DFT results

AlB2-type TiB₂ (P6/mmm, #191), neutral interstitial nitrogen atom, 24-atom cell, Ti-rich | DFT-PBE | defect formation energy: 4.72 eV